First-principles data

- (112) tetragonal dimanganese boride surface (I4/mcm, No. 140): r²SCAN work function 4.0 eV
- Li2Mn2GaTe5 (P21), (20-1) surface: r²SCAN work function 5.4 eV